Calculated properties

Task: estimate the r²SCAN+rVV10 result for tetragonal MgHgGe2As4 [I-4].
Answer: modulus of elasticity in shear 30 GPa and modulus of elasticity 77 GPa

Task: estimate the r2SCAN meta-GGA result for CoSn2 [I4/mcm].
Answer: modulus of elasticity in shear 67 GPa and modulus of elasticity 165 GPa

Q: What does r2SCAN meta-GGA give for Sc4Zr3O12 [P-1]?
A: The modulus of elasticity in shear is 79 GPa and the modulus of elasticity is 209 GPa.

Task: estimate the r²SCAN+rVV10 result for cubic ordered AlSb0.25As0.75 [P-43m].
Answer: modulus of elasticity in shear 41 GPa and modulus of elasticity 102 GPa

Q: What does r2SCAN meta-GGA give for hexagonal ThPtP [P-6m2]?
A: The modulus of elasticity in shear is 72 GPa and the modulus of elasticity is 186 GPa.

Task: estimate the r2SCAN meta-GGA result for monoclinic Mn9Co4Ga11 [C2/m].
Answer: modulus of elasticity in shear 48 GPa and modulus of elasticity 126 GPa

Q: What does r2SCAN meta-GGA give for AlGeP [P3m1]?
A: The modulus of elasticity in shear is 53 GPa and the modulus of elasticity is 130 GPa.

Task: estimate the r²SCAN+U result for tetragonal NiSb2O4 [P42/mbc].
Answer: modulus of elasticity in shear 22 GPa and modulus of elasticity 59 GPa